First-principles data

Cs16Li16Co7O28(PO4) [P1] was studied in r2SCAN+U (remark: the magnetic order is undecided), where its net spin moment equals 0.06 μB/atom.

Within DFT (r2SCAN), the (010) surface of Si16C15O [Pm] is found to have a surface energy γ of 2.27 J/m^2.